First-principles data

According to r2SCAN+rVV10, a surface Co atom (bonded to 9 Co, and to C and O of the adsorbate; level with the adsorbate-free surface's top heavy atom; one of 3 alike) beside the adsorbed product of the step CCTBA → CO* + C11H10Co2O5* (CCTBA dissociates at its Co-C bond) on uncovered (0001) face of cobalt (coverage 1.19 × 10¹⁴ cm⁻²) (remark: the product may have lower forms) has a shortest Co–Co bond length of 2.39 Å, a longest Co-Co bond distance of 2.54 Å, an interatomic distance of the Co-C bond (substrate to adsorbate) of 2.15 Å and an interatomic distance of the Co-O bond (substrate to adsorbate) of 2.20 Å.